Task: estimate the r²SCAN on r²SCAN+rVV10 geometries result for a C atom (bonded to 3 H and Si; one of 3 alike) of intact adsorbed SiMe3Cl on bare W(110) (coverage 0.88 per nm²) (remark: at best metastable, as a reacted form is lower).
Answer: Bader charge of C (ground state) -0.73 e, Bader charge of C (with the core hole, counting its charge) -1.46 e, adsorbate's gain of Bader electrons with the core hole (which overstates the charge transfer) 0.34 and range of the initial-state C 1s shifts over the like atoms (highest less lowest) 0.15 eV

Q: What does r²SCAN on r²SCAN+rVV10 geometries give for a C atom (bonded to 3 H and N; C-N 1.45 Å; one of 2 alike) of intact adsorbed Ta(NMe2)5 on O-covered Ir(111) (0.25 ML, fcc sites, 2×2) (coverage = 0.98/nm2) (remark: at best metastable, as a reacted form is lower)?
A: The Bader charge of C (ground state) is 0.35 e, the Bader charge of C (with the core hole, counting its charge) is -0.78 e and the adsorbate's gain of Bader electrons with the core hole (which overstates the charge transfer) is 0.46.

Q: What does r²SCAN on r²SCAN+rVV10 geometries give for a C atom (bonded to N and 2 C; one of 2 alike) of intact adsorbed benzotriazole on Mo(110) with one threefold-site O atom per two top-layer Mo atoms (2×1 periodicity) (coverage = 0.89/nm2)?
A: The Bader charge of C (ground state) is 0.36 e, the Bader charge of C (with the core hole, counting its charge) is -0.84 e, the adsorbate's gain of Bader electrons with the core hole (which overstates the charge transfer) is 0.80 and the range of the initial-state C 1s shifts over the like atoms (highest less lowest) is 0.22 eV.

Q: What does r²SCAN on r²SCAN+rVV10 geometries give for a C atom (bonded to 3 H and C) of intact adsorbed EtCOOH on HfO₂(1̄11) (monoclinic, hydroxylated, 2.3 terminal OH nm⁻² + 2.3 bridging OH nm⁻²) (coverage = 0.76/nm2) (remark: at best metastable, as a reacted form is lower)?
A: The Bader charge of C (ground state) is 0.03 e, the Bader charge of C (with the core hole, counting its charge) is -1.08 e and the adsorbate's gain of Bader electrons with the core hole (which overstates the charge transfer) is 0.09.

Q: What does r²SCAN on r²SCAN+rVV10 geometries give for a C atom (bonded to 2 H and 2 C; 1.5 Å above the adsorbate-free surface's top heavy atom) of intact adsorbed butanal on Ru(0001), with a quarter layer of O in hcp hollows (2×2) (coverage 0.99 per nm²)?
A: The Bader charge of C (ground state) is 0.00 e, the Bader charge of C (with the core hole, counting its charge) is -1.08 e and the adsorbate's gain of Bader electrons with the core hole (which overstates the charge transfer) is 0.48.

Task: estimate the r²SCAN on r²SCAN+rVV10 geometries result for a C atom (bonded to H, O and 2 C) of intact adsorbed iPrOH on bare α-Al₂O₃ (0001) substrate (coverage = 0.73/nm2).
Answer: Bader charge of C (ground state) 0.43 e, Bader charge of C (with the core hole, counting its charge) -0.61 e and adsorbate's gain of Bader electrons with the core hole (which overstates the charge transfer) 0.11

Task: estimate the r2SCAN result for the carbon–hydrogen complex (C_O–Hᵢ) in monoclinic zirconium dioxide (charge +1, on the O site with 3 Zr at 2.05 to 2.16 Å, atom: C with 1 H at 1.09 Å, 1 O at 1.50 Å and 3 Zr at 2.20 to 2.83 Å, part of the defect).
Answer: Bader charge of C (ground state) -0.46 e

Task: estimate the r²SCAN on r²SCAN+rVV10 geometries result for a C atom (in CO; bonded to O, and to N and Si of the surface) of reacted CO (turned into CH2NO (with NH2 from the slab, on Si)) on β-Si₃N₄(0001) (6.0 NH₂/nm², 6.0 NH/nm²) (coverage = 0.67/nm2) (remark: other products may be lower).
Answer: Bader charge of C (ground state) 0.90 e

Task: estimate the r2SCAN result for C on Si's site next to N on O's site in alpha-quartz SiO2 in P3221 (charge -1, atom: C with 1 N at 1.32 Å and 3 O at 1.45 to 1.49 Å, part of the defect).
Answer: Bader charge of C (ground state) 2.01 e

Task: estimate the r²SCAN (VASP) result for In-site C at the (111) ISF in indium antimonide (InSb) in F4̄3m, cubic (q = +1).
Answer: Bader charge of C (on the site nearest the fault plane) -1.0 e, shortest C-Sb distance (on the site nearest the fault plane) 2.312 Å, displacement of C off its site (on the site nearest the fault plane) 0.05 Å, Bader charge of C (far from the fault) -1.0 e, shortest C-Sb distance (far from the fault) 2.323 Å and displacement of C off its site (far from the fault) 0.01 Å

Task: estimate the r²SCAN on r²SCAN+rVV10 geometries result for a C atom (bonded to 3 H and N; one of 4 alike) of intact adsorbed SiMe2(NMe2)2 on bare Co(0001) (coverage 1.19 per nm²).
Answer: Bader charge of C (ground state) 0.29 e and range of the initial-state C 1s shifts over the like atoms (highest less lowest) 0.07 eV

Q: What does r²SCAN on r²SCAN+rVV10 geometries give for a C atom (bonded to 2 H, O and C; one of 3 alike) of gaseous triethoxoaluminium (Al(OEt)3) (isolated molecule)?
A: The Bader charge of C (ground state) is 0.55 e and the Bader charge of C (with the core hole, counting its charge) is -0.54 e.

Task: estimate the r²SCAN on r²SCAN+rVV10 geometries result for a C atom (in C4F3; bonded to C, and to 2 Ru and Al of the surface) of reacted hexafluorobutadiene (split into 3 × F (on Al and Ru) and C4F3 (on Al and Ru)) on bare (110) face of RuAl (coverage = 1.00/nm2) (remark: other products may be lower).
Answer: Bader charge of C (ground state) -0.62 e, Bader charge of C (with the core hole, counting its charge) -1.23 e and adsorbate's gain of Bader electrons with the core hole (which overstates the charge transfer) 1.07

Task: estimate the r²SCAN on r²SCAN+rVV10 geometries result for a C atom (bonded to 3 H and C; C-C 1.52 Å) of gaseous N,N'-di-tert-butylacetamidine (HtBu-amd) (free molecule).
Answer: Bader charge of C (ground state) -0.06 e and Bader charge of C (with the core hole, counting its charge) -1.12 e

Task: estimate the r²SCAN on r²SCAN+rVV10 geometries result for a C atom (bonded to H and C, and to Si of the surface; one of 2 alike) of intact adsorbed C2H2 on bare, unpassivated NiSi(010) (space group No. 62, Pnma setting, b shortest) (coverage = 0.89/nm2) (remark: the thin slab distorts; the surface is metastable, as it has a lower form).
Answer: Bader charge of C (ground state) -0.71 e, Bader charge of C (with the core hole, counting its charge) -1.49 e and adsorbate's gain of Bader electrons with the core hole (which overstates the charge transfer) 0.73

Q: What does r²SCAN on r²SCAN+rVV10 geometries give for a C atom (bonded to 2 O and C) of intact adsorbed acetic acid on non-crystalline InGaZnO₄ carrying 6.9 OH per nm² of surface (coverage = 0.86/nm2) (remark: one small patch, and a learned potential made the glass; the surface is metastable, as it has a lower form)?
A: The Bader charge of C (ground state) is 1.64 e.

Q: What does r²SCAN on r²SCAN+rVV10 geometries give for a C atom (bonded to 2 O and C, and to N of the surface) of intact adsorbed CF3COOH on bare (100) face of TiN (coverage = 0.86/nm2) (remark: at best metastable, as a reacted form is lower)?
A: The Bader charge of C (ground state) is 1.49 e, the Bader charge of C (with the core hole, counting its charge) is 0.30 e and the adsorbate's gain of Bader electrons with the core hole (which overstates the charge transfer) is 0.96.

Q: What does r²SCAN on r²SCAN+rVV10 geometries give for a C atom (bonded to 2 H and 2 C) of gaseous (3-aminopropyl)triethoxysilane (APTES) (free molecule)?
A: The Bader charge of C (ground state) is 0.02 e and the Bader charge of C (with the core hole, counting its charge) is -1.07 e.

Q: What does r²SCAN on r²SCAN+rVV10 geometries give for a C atom (bonded to 3 C and Y; one of 3 alike) of gaseous tris(methylcyclopentadienyl)yttrium (Y(MeCp)3) (free molecule)?
A: The Bader charge of C (ground state) is -0.18 e and the Bader charge of C (with the core hole, counting its charge) is -1.25 e.

Task: estimate the r2SCAN result for an added C atom (bonded to 1 Ti at 2.03 Å and 3 Hf at 2.06 to 2.44 Å; 2.2 Å into the monoclinic HfO2(010) from the electrode's outer plane) at C on O's site (2.2 Å into the monoclinic HfO2(010) from the electrode's outer plane) in a stack of TiN(001)/m-HfO₂(010)/TiN(001) stack (remark: one small model of the interface; the stack has a lower, rebuilt form; includes a wider rearrangement of the stack).
Answer: Bader charge of C (ground state) -1.81 e and gain of electrons on the atom with a core hole (in the bands within about 1 eV of the Fermi level) -0.01

Q: What does r²SCAN on r²SCAN+rVV10 geometries give for a C atom (bonded to 3 H and N; one of 4 alike) of gaseous tetrakis(ethylmethylamido)zirconium (Zr(NEtMe)4) (free molecule)?
A: The Bader charge of C (ground state) is 0.39 e, the Bader charge of C (with the core hole, counting its charge) is -0.72 e and the range of the initial-state C 1s shifts over the like atoms (highest less lowest) is 0.17 eV.

Task: estimate the r²SCAN on r²SCAN+rVV10 geometries result for a C atom (in C3H7O2; bonded to 2 H and 2 C) of reacted EtCOOH (turned into C3H7O2 (with H from the slab, on Si)) on dimerized (100) surface of Si₀.₅Ge₀.₅ with (2×1) periodicity and one hydrogen atom adsorbed on each dimer atom (coverage = 0.82/nm2) (remark: one random arrangement of the alloy; other products may be lower).
Answer: Bader charge of C (ground state) 0.09 e, Bader charge of C (with the core hole, counting its charge) -1.07 e and adsorbate's gain of Bader electrons with the core hole (which overstates the charge transfer) 0.12

Task: estimate the r²SCAN on r²SCAN+rVV10 geometries result for a C atom (bonded to 3 H and C; one of 4 alike) of gaseous (diisopropylamino)silane (SiH3(NiPr2)) (free molecule).
Answer: Bader charge of C (ground state) 0.03 e, Bader charge of C (with the core hole, counting its charge) -1.06 e and range of the initial-state C 1s shifts over the like atoms (highest less lowest) 0.12 eV

Q: What does r²SCAN on r²SCAN+rVV10 geometries give for a C atom (bonded to O and W; C-O 1.14 Å, C-W 2.06 Å; one of 3 alike) of intact adsorbed W(CO)6 on clean Si(100)-p(2×2) with buckled dimers (coverage = 0.85/nm2) (remark: at best metastable, as a reacted form is lower)?
A: The Bader charge of C (ground state) is 0.90 e and the range of the initial-state C 1s shifts over the like atoms (highest less lowest) is 0.10 eV.